DFT results

[HSE06 on r2SCAN geometries] amorphous indium gallium zinc oxide with an atomic ratio of In:Ga:Zn = 2:1:1, In atom (with a share of the trapped electrons; neighbours O at 2.11, 2.20, 2.28 and 2.28 Å; nearest metal In at 2.91 Å; 2.24 Å from the defect) at an O vacancy (charge 0; the missing O was bonded to 4 In; nearest metals In at 1.9 Å, In at 2.2 Å, In at 2.6 Å, In at 2.7 Å and Zn at 3.2 Å) (remark: such values missed their lab check, which had only other elements; a learned potential made the glass): ¹¹⁵In quadrupole coupling C_Q (eQV_zz/h) = -207 MHz, quadrupolar asymmetry parameter ηQ = 0.35
[DFT (r2SCAN)] w-AlN:Gd with Gd at 33.3% of cation sites, (0001) film, in-plane biaxial strain -3%, a single quasi-random Al32Gd16N48 configuration (remark: the same calculation in r2SCAN+rVV10 missed its lab check): kt2 (electromechanical coupling) = 2.8 %
[DFT (r2SCAN)] diamond cubic Si in Fd-3m, interstitial H next to interstitial O, charge -1, Cs symmetry, atom: the defect's O, with 2 Si as neighbours: Si–O–Si bond angle = 174 °
[r2SCAN+rVV10] 5-layer-thick WSe2 film stacked AbA-BaB-AcA-CbC-BcB, stacking written from the bottom layer up, anion sites capitalized: lattice constant set equal to that of the freestanding monolayer = 3.303 angstrom
[r2SCAN+rVV10//rev-vdW-DF2] CH3C(CH2)CH3* dissociation to CH3C(CH2)CH2* + H* on the NiAl(110) surface exposing both Al and Ni (remark: not checked against measurements): reaction energy relative to isolated adsorbed species, without coadsorbate interactions = 0.18 eV
[HSE06 on r2SCAN geometries] a-In2O3, O atom (bonded to 4 In; 3.59 Å from the defect) at an O vacancy holding one H (charge -1; as H on metal; the missing O was bonded to 3 In; nearest metals In at 1.4 Å, In at 1.9 Å, In at 2.3 Å, In at 3.1 Å and In at 3.8 Å) (remark: such values missed their lab check; a learned potential made the glass; metals trap two of the electrons, and in HSE06 such forms are almost never as stable as charge +1): ¹⁷O C_Q = 2.58 MHz
[B3LYP-D4/C-PCM] first transition state for cleavage of the Si-N bond in the silicon nitride cluster model Si(NHSiH3)(OH)2-NHSiH3 by aqueous OH⁻, 3 further explicit waters, etchant at 1 mol/L, associative path; at this point: Si-O forms: interatomic distance r(Si-N) for the bond to the departing group = 1.725 angstrom, absolute value of the imaginary frequency = 178 cm^-1, length of the forming Si–O bond = 2.345 angstrom, angle of the bond being formed to the leaving-group bond = 83 °
[B3LYP-D4/C-PCM] the first intermediate in the aqueous cleavage of the Si-Si bond of Si(SiH3)2F-SiH3 (a cluster model of silicon) by OH⁻, 3 further explicit waters, etchant at 1 mol/L, associative path; at this point: adduct: r(Si–Si_leaving) = 2.351 angstrom, interatomic distance between Si and O in the new bond = 1.851 angstrom, bond angle between the newly attached and departing groups = 95 °
[optB88-vdW//rev-vdW-DF2] Si3H8* + F* → SiH3SiH2SiH2* + HF* on Si-terminated TaSi2(10-12) (remark: the same calculation in rev-vdW-DF2 missed its lab check; a lower path, on which other bonds change too, may exist; only an estimate, as no saddle converged): activation energy Ea (reference: reactants adsorbed separately) = 1.91 eV
[HSE06 on r2SCAN+rVV10 geometries] aluminum and gallium co-doped monoclinic Hf0.5Zr0.5O2 (P21/c) on 3.12% and 3.12% of cation sites respectively, with 1.56% of O sites vacant for charge compensation, zero external stress, random alloy modelled by one Hf15Zr15AlGaO63 SQS (remark: not checked against measurements): relative energy (polar Pca2_1 phase = 0) = -65.4 meV per formula unit
[DFT (r2SCAN)] amorphous InGaZnO4 of low density (5.24 g/cm³), O vacancy (charge +1; the missing O was bonded to 1 In and 3 Zn; nearest metals In at 1.9 Å, Zn at 2.3 Å, Zn at 2.3 Å, Zn at 2.5 Å and Ga at 3.8 Å) (remark: not checked against measurements; a learned potential made the glass; this form is never the stable one in HSE06): rms EPR linewidth ΔB_rms (whole pattern, In, Ga and H hyperfine structure) = 320.9 mT, standard deviation of the complete electron paramagnetic resonance line shape from hyperfine coupling to all indium, gallium and hydrogen nuclei but the single largest contributor = 10.3 mT, spin delocalization (participation ratio, fraction of the ~170-atom cell) = 0.044
[optB88-vdW//rev-vdW-DF2] *SiHF3 → *SiHF2 + *F on NiSi2(111) (Si-terminated) (remark: not checked against measurements): reaction energy relative to isolated adsorbed species, without coadsorbate interactions = -0.46 eV